Calculated properties

LuIBr (space group No. 11) was studied in rVV10, where its cell volume per atom equals 31.4 Å³ per atom.
Within PET-OMat-S (machine-learned potential), Lu2GeTe (space group No. 122) is found to have a cell volume per atom of 36.0 Å³ per atom.
Pt6Co5 (space group No. 71) was studied in HSE (remark: doubtful: it relaxed to a cell whose proportions differ from the given one's by over 8%), where its computed E_gap equals 0.00 eV.
AlAg2Ti (space group No. 123) was studied in DFT-LDA, where its D(E) averaged from about 0.2 eV below to about 0.2 eV above E_F equals 0.952 states/eV per atom, its average Fermi velocity equals 3.839 10⁵ m/s and its largest atomic spin magnetic moment equals 0.000 Bohr magnetons.